DFT results

With r2SCAN molecular dynamics, we obtain for the recoil ejection of N from the surface of bare cubic TaN(100) (kick 25° from the outward normal at a random open azimuth to the N atom, which has 5 N-Ta bonds to the surface and is outermost, 0.77 nm² cell at 0 K, one trajectory after a recoil of 10.02 eV) a N restoring force (t = 73.92 fs) of 0.20 eV/Å.